A Ti atom occupying a Ge lattice site in tetragonal Zr₃GeO₈ (space group I4̄2m) (1-in-4 replacement) was studied in r2SCAN meta-GGA, where its unit cell dimension a equals 5.023 Å, its c-axis lattice parameter equals 10.49 Å, its average bond length at the dopant site (4 nearest neighbors) equals 1.842 Å and its relative variation of the volume per atom equals 0.235 %.
monoclinic Bi₂Sb₄SeTe₈ (space group Cm) was studied in HSE06+D3, where its unit cell dimension a equals 22.22 Å, its b equals 4.275 Å, its c-axis lattice parameter equals 11.40 Å, its ρ equals 6.831 g/cm^3, its mean nearest-neighbour distance equals 2.972 Å and its β angle of the conventional unit cell equals 115.8 °.
An Al atom occupying a Mg lattice site in tetragonal Mg₄Pd₃In (space group P4/mmm) (1-in-16 replacement) was studied in r2SCAN meta-GGA, where its unit cell dimension a equals 4.414 Å, its c-axis lattice parameter equals 6.997 Å, its average bond length at the dopant site (13 nearest neighbors) equals 2.880 Å and its relative variation of the volume per atom equals -0.540 %.
Within HSE06 hybrid DFT, Ga substituting for Cu in Cu2ZnSiS4 (space group Pmn21) (25% Ga) is found to have a unit cell dimension a of 7.295 Å, a b of 6.814 Å, a c-axis lattice parameter of 6.219 Å, an average bond length at the dopant site (4 nearest neighbors) of 2.709 Å and a relative variation of the volume per atom of 5.054 %.
orthorhombic Co₅NiGe₂Si₄ (space group Pmm2) was studied in r2SCAN meta-GGA, where its unit cell dimension a equals 3.921 Å, its b equals 3.928 Å and its c-axis lattice parameter equals 8.636 Å.
Within r2SCAN meta-GGA, an Ag atom occupying a Rh lattice site (site 1 of 5) in tetragonal FeIr₃Rh₁₂ (space group P4/mmm) (8.33% Ag doping) is found to have a unit cell dimension a of 3.825 Å, a c-axis lattice parameter of 15.25 Å, an average bond length at the dopant site (12 nearest neighbors) of 2.726 Å and a relative variation of the volume per atom of 1.430 %.
Within r2SCAN meta-GGA, F substituting for O (next to 1 V) in FeVO4 (space group Imma) (1 in 16) is found to have a unit cell dimension a of 5.946 Å, a b of 6.178 Å, a c-axis lattice parameter of 6.713 Å, a ⟨d_NN⟩ at the dopant site of 1.974 Å and a relative variation of the volume per atom of -0.426 %.
Within r2SCAN meta-GGA, hexagonal ScAuGa (space group P6̄m2) is found to have a unit cell dimension a of 4.391 Å and a c-axis lattice parameter of 6.585 Å.
Within r2SCAN meta-GGA, hexagonal AuGa (space group P6₃/mmc) is found to have a unit cell dimension a of 3.871 Å, a c-axis lattice parameter of 5.763 Å, a ρ of 11.85 g/cm^3, a mean nearest-neighbour distance of 2.659 Å and a minimum interatomic distance of 2.659 Å.
Within DFT (PBEsol), tetragonal BeAg₂SnSe₄ (space group I4̄2m) is found to have a unit cell dimension a of 5.545 Å, a c-axis lattice parameter of 12.40 Å, a ρ of 5.745 g/cm^3, a mean nearest-neighbour distance of 2.380 Å and an average nearest-neighbor distance around Ag (CN = 4) of 2.594 Å.
A Sn atom occupying a Co lattice site in tetragonal CoNi₂AuN (space group P4/mmm) (1-in-6 replacement) was studied in r2SCAN meta-GGA, where its unit cell dimension a equals 3.830 Å, its c-axis lattice parameter equals 3.902 Å, its average bond length at the dopant site (2 nearest neighbors) equals 2.263 Å and its relative variation of the volume per atom equals 2.808 %.
VW4O12 (space group I4/mmm) was studied in r2SCAN meta-GGA, where its unit cell dimension a equals 7.528 Å and its c-axis lattice parameter equals 7.263 Å.